According to r2SCAN, orthorhombic RhPd₂Pt₅ (space group Fmmm) has a mean Bader charge (Rh) of 0.31 e, a mean Bader charge (Pd) of 0.12 e and a mean Bader charge (Pt) of -0.11 e. At the r2SCAN level, tetragonal RuSn₄ (space group I4/mmm) shows a mean Bader charge (Ru) of -0.76 e and a mean Bader charge (Sn) of 0.19 e. According to r2SCAN, Y2Pt9Sb (space group P4/mmm) has a mean Bader charge (Y) of 1.81 e, a mean Bader charge (Pt) of -0.52 e and a mean Bader charge (Sb) of 1.07 e. According to r2SCAN, cubic Zr₆AuGa (space group Pm3̄) has a mean Bader charge (Zr) of 0.66 e, a mean Bader charge (Au) of -2.36 e and a mean Bader charge (Ga) of -1.63 e. At the r2SCAN level, CaRu2Al2B (space group P4/mmm) shows a mean Bader charge (Ca) of 1.40 e, a mean Bader charge (Ru) of -1.58 e, a mean Bader charge (Al) of 1.07 e and a mean Bader charge (B) of -0.36 e. According to r2SCAN, alpha-HfF₄ has a mean Bader charge (Hf) of 2.97 e and a mean Bader charge (F) of -0.74 e. At the r2SCAN level, monoclinic Co₂Ni₃ (space group C2/m) shows a mean Bader charge (Co) of 0.11 e and a mean Bader charge (Ni) of -0.07 e. At the r2SCAN+rVV10 level, orthorhombic SrYAuTe₂Se (space group Cmcm) shows a mean Bader charge (Sr) of 1.50 e, a mean Bader charge (Y) of 1.90 e, a mean Bader charge (Au) of -0.35 e, a mean Bader charge (Te) of -1.01 e and a mean Bader charge (Se) of -1.03 e. At the r2SCAN+rVV10 level, monoclinic C₈H₁₀N₈O₂ (space group P2₁/c) shows a mean Bader charge (C) of 0.26 e, a mean Bader charge (H) of 0.40 e, a mean Bader charge (O) of -1.27 e and a mean Bader charge (N) of -0.45 e. According to r2SCAN+rVV10, rhombohedral CsZn₂ScBr₈ (space group R3̄) has a mean Bader charge (Cs) of 0.87 e, a mean Bader charge (Zn) of 1.03 e, a mean Bader charge (Sc) of 1.93 e and a mean Bader charge (Br) of -0.61 e. According to r2SCAN, monoclinic Ca₂AuZnN (space group P2₁/m) has a mean Bader charge (Ca) of 1.40 e, a mean Bader charge (Au) of -1.27 e, a mean Bader charge (Zn) of 0.30 e and a mean Bader charge (N) of -1.84 e. At the r2SCAN level, orthorhombic Ca₂LaRh₂ (space group Immm) shows a mean Bader charge (Ca) of 1.29 e, a mean Bader charge (La) of 0.94 e and a mean Bader charge (Rh) of -1.76 e. At the r2SCAN level, tetragonal TiMnGa₂ (space group P4/mmm) shows a mean Bader charge (Ti) of 0.94 e, a mean Bader charge (Mn) of 0.34 e and a mean Bader charge (Ga) of -0.64 e. At the r2SCAN+rVV10 level, rhombohedral HgP₂ (space group R3m) shows a mean Bader charge (Hg) of 0.03 e and a mean Bader charge (P) of -0.01 e. According to r2SCAN, orthorhombic La₂Rh (space group Cmcm) has a mean Bader charge (La) of 0.94 e and a mean Bader charge (Rh) of -1.89 e. According to r2SCAN+U, rhombohedral La2NiMnO6 (space group R-3) has a mean Bader charge (La) of 2.16 e, a mean Bader charge (Ni) of 1.35 e, a mean Bader charge (Mn) of 1.97 e and a mean Bader charge (O) of -1.27 e.